Computed values

crystal, case, method, shortest O–Mo bond length between adsorbate and surface [Å], carbon–carbon bond length in the adsorbate [Å], C–O bond distance in the adsorbate [Å]
CH3CH(CH3)OH adsorbed on (CH3)3CN-precovered Mo(110) with 2.9 (CH3)3CN per nm², surface cell area 1.75 nm², rev-vdW-DF2, 2.34, 1.52, 1.47